Simulation summary

formula	symmetry	system	theory	a [Å]	cell parameter along the b axis [Å]	cell parameter along the c axis [Å]	crystallographic density Dx [g/cm3]	mean nearest-neighbor separation [Å]	shortest bond length from Nb to its first coordination sphere [Å]
TaNb10	C2/m	at 10 GPa	DFT-r2SCAN	16.56	3.242	7.246	9.815	2.801	2.793